## L12 Cu3Ag
r²SCAN results
volume: 13.0 Å³/atom

## CsKTeSe [P3m1]
PBEsol+D3(BJ) results
hole mass (harmonic mean over directions): 1.851 m_e